[r²SCAN] cubic magnesia (MgO) (No. 225): rigidity modulus = 135 GPa, E-modulus = 319 GPa [expt.: shear modulus = 130 GPa (periclase, 298 K), Young's modulus = 305 GPa (polycrystal, fully dense)]